Within GGA-PBEsol, Cl substituting for Si at the (114)[1-10] symmetric tilt grain boundary in C11b MoSi2 (one solute atom per 0.81 nm²) (remark: not checked against measurements) is found to have a min E_seg vs. substitutional solute in bulk MoSi2 (E_seg < 0: segregation favored) of -1.75 eV.